Calculated properties

reaction Rh(chd)* → Rh* + chd* on Rh(211), chd: 1,3-cyclohexadiene | r²SCAN+rVV10//rev-vdW-DF2 (remark: the same calculation in rev-vdW-DF2 missed its lab check; the slab's lower magnetic state isn't used) | forward activation barrier from the adsorbed reactant: 0.71 eV
*CH3NH2 → *CH3NH + *H on the Al/Sc-terminated Al3Sc(111) facet | rev-vdW-DF2 (remark: this method missed its lab check) | forward activation barrier from the adsorbed reactant: 1.17 eV | ETS relative to the gas-phase reactant: 0.00 eV
the reaction CH4* → CH3* + H* on Ru(0001) | rev-vdW-DF2 (remark: this method missed its lab check) | forward activation barrier from the adsorbed reactant: 0.64 eV | ETS relative to the gas-phase reactant: 0.52 eV
formation of SiCH3* and an adsorbed chlorine atom from SiClCH3* on silicon-terminated C49-type TiSi2(021) (Miller indices for a < c < b) | r²SCAN+rVV10//rev-vdW-DF2 (remark: the same calculation in rev-vdW-DF2 missed its lab check) | forward activation barrier from the adsorbed reactant: 0.39 eV
dissociation of adsorbed MoO2Cl into adsorbed MoOCl and O on Mo(110) | RPBE//rev-vdW-DF2 | forward activation barrier from the adsorbed reactant: 0.32 eV
Ta(NH3)F3(ads) → Ta(NH3)F2(ads) + F(ads) on ε-TaN(10-11) (N termination) | rev-vdW-DF2 (remark: this method missed its lab check; the barrier may be too low, as DFT didn't follow the whole path) | forward activation barrier from the adsorbed reactant: 0.25 eV
cyclo[CCCHCHCHCHCHCH](ad) → CHCHCHCHCCCHCH(ad) on IrSi(011) (Si-terminated, axes b < a < c) | RPBE//rev-vdW-DF2 | forward activation barrier from the adsorbed reactant: 1.06 eV
splitting of surface-bound AlH2(Me-amd) into AlH2 and Me-amd adsorbates on the (111) face of nickel, Me-amd: N,N'-dimethylacetamidinate | rev-vdW-DF2 (remark: this method missed its lab check; a reactant or product has no intact minimum; further bonds break past the saddle) | forward activation barrier from the adsorbed reactant: 0.84 eV | ETS relative to the gas-phase reactant: -1.28 eV
bond scission of adsorbed SiF2N(CH3)2 that gives N(CH3)2* and SiF2* on the Si-terminated (110) surface of Mo3Si | optB88-vdW//rev-vdW-DF2 (remark: the same calculation in rev-vdW-DF2 missed its lab check) | forward activation barrier from the adsorbed reactant: 0.93 eV
the reaction AlBrI3* → AlI3* + Br* on Al-terminated γ-TiAl(110) | RPBE//rev-vdW-DF2 (remark: a reactant or product has no intact minimum) | forward activation barrier from the adsorbed reactant: 0.42 eV
the reaction CH3NH* → CH2NH* + H* on Cu(111) | optB88-vdW//rev-vdW-DF2 (remark: the same calculation in rev-vdW-DF2 missed its lab check) | forward activation barrier from the adsorbed reactant: 1.15 eV
ligand-dissociation step Ir(CF3C(O)CC(CF3)O)* ⟶ Ir* + CF3C(O)CC(CF3)O* at the Ir(211) surface | r²SCAN+rVV10//rev-vdW-DF2 (remark: the same calculation in rev-vdW-DF2 missed its lab check; the barrier may be too low, as DFT didn't follow the whole path) | forward activation barrier from the adsorbed reactant: 0.96 eV
splitting of surface-bound Rh(CH3C(CH2)CH3)(CO)2 into Rh(CO)2 and CH3C(CH2)CH3 adsorbates on the aluminum/rhodium-terminated (110) face of RhAl | r²SCAN+rVV10//rev-vdW-DF2 (remark: the same calculation in rev-vdW-DF2 missed its lab check) | forward activation barrier from the adsorbed reactant: 0.67 eV
MoOI* → MoO* + I* on the Mo/Si-terminated (110) surface of tetragonal MoSi2 | RPBE//rev-vdW-DF2 (remark: the saddle has no imaginary mode on a rigid slab) | forward activation barrier from the adsorbed reactant: 1.48 eV
the reaction NiCp2* → Ni(cyclo[CCHCHCHCH])(Cp)* + H* on Ni/Si-terminated NiSi(111) precovered with 2.6 H per nm², 1.54 nm² cell | rev-vdW-DF2 (remark: this method missed its lab check on clean surfaces' barriers) | forward activation barrier from the adsorbed reactant: 1.04 eV | ETS(covered) − ETS(clean), both relative to the gas phase: 0.43 eV
bond scission of adsorbed Nb(CH3)3Cl that gives Nb(CH3)2Cl* and CH3* on the Si-terminated (10-12) surface of NbSi2 | r²SCAN+rVV10//rev-vdW-DF2 (remark: the same calculation in rev-vdW-DF2 missed its lab check; the path may rise further; the barrier may be too low, as DFT didn't follow the whole path; only an estimate, as no saddle converged) | forward activation barrier from the adsorbed reactant: 0.06 eV
reaction Ni(tmeda)Cl2* → Ni(CH3N(CH2)CH2CH2N(CH3)CH3)Cl2* + H* on Al/Ni-terminated NiAl(110), tmeda: tetramethylethylenediamine | r²SCAN+rVV10//rev-vdW-DF2 (remark: the same calculation in rev-vdW-DF2 missed its lab check; may be bound too weakly, as this method favours another spin; the barrier may be too low, as DFT didn't follow the whole path) | forward activation barrier from the adsorbed reactant: 1.31 eV | ETS relative to the gas-phase reactant: -0.14 eV
formation of Mo(NH)* and (CH3)3CN* from Mo((CH3)3CN)(NH)* on the Mo/N-terminated (001) facet of β-phase Mo2N | optB88-vdW//rev-vdW-DF2 (remark: the same calculation in rev-vdW-DF2 missed its lab check; the program warned about an electronic state; only an estimate, as no saddle converged) | forward activation barrier from the adsorbed reactant: 1.40 eV
reaction Ir(acac)* → Ir(CH3C(O)CHC(CH2)O)* + H* on Al/Ir-terminated IrAl(110), acac: acetylacetonate | rev-vdW-DF2 (remark: this method missed its lab check) | forward activation barrier from the adsorbed reactant: 0.64 eV
the reaction Ta(C2H4)Cl4* → TaCl4* + C2H4* on Al-terminated Al3Ta(110) | RPBE//rev-vdW-DF2 | forward activation barrier from the adsorbed reactant: 0.57 eV
reaction Co(iPr-dad)* → Co(CH3CH(CH3)NCHCNCH(CH3)CH3)* + H* on Co/Si-terminated CoSi(100), iPr-dad: 1,4-diisopropyl-1,4-diazabutadiene | rev-vdW-DF2 (remark: this method missed its lab check; the program warned about an electronic state) | forward activation barrier from the adsorbed reactant: 0.68 eV
surface step AlH2(N(CH3)3)* → AlH(N(CH3)3)* + H* on the Al-terminated RuAl(100) surface | RPBE//rev-vdW-DF2 | forward activation barrier from the adsorbed reactant: 0.88 eV
dissociation of adsorbed Ti(CH3) into Ti(CH2)* and H* on Al-terminated Al3Ti(110) | optB88-vdW//rev-vdW-DF2 (remark: the same calculation in rev-vdW-DF2 missed its lab check; the barrier may be too low, as DFT didn't follow the whole path) | forward activation barrier from the adsorbed reactant: 0.79 eV
the reaction CHCHCHCH* → CHCHCH* + CH* on Al-terminated θ-CuAl2(001) | r²SCAN+rVV10//rev-vdW-DF2 (remark: the same calculation in rev-vdW-DF2 missed its lab check) | forward activation barrier from the adsorbed reactant: 0.94 eV